Simulation summary

We ran r2SCAN+rVV10 on trigonal Pd2Rh2Sb4Sr3 (space group P-3m1) and found that its N(EF) is 0.50 per eV per atom.

We ran r2SCAN on monoclinic MoNb6W2 (space group C2/m) and found that its N(EF) is 0.95 per eV per atom.

When orthorhombic CoIn2Y6 (space group Imm2) is calculated with r2SCAN, the N(EF) is 0.48 per eV per atom.

We ran r2SCAN on MoCr2Ga (space group Ama2) and found that its N(EF) is 0.47 per eV per atom.